First-principles data

| Formula | Space group | Case | Theory | Remark | Isotropic HFCC of ⁷Li [MHz] | Axial component b of the ⁷Li hyperfine tensor (A∥ = A_iso + 2b) [MHz] | Nuclear quadrupole coupling constant of lithium-7 [MHz] | Voronoi spin population of the atom [electrons] |
|---|---|---|---|---|---|---|---|---|
| wurtzite ZnO | P63mc | Li on Zn's site next to a vacancy of O, charge 0, spin 1/2, about Cs symmetry, nucleus: Li with 3 O at 1.88 Å, part of the defect, 3.56 Å from the atom with the most spin | r2SCAN on HSE06 geometries | this charge is never the stable one | -0.22 | 0.88 | -0.42 | 0.042 |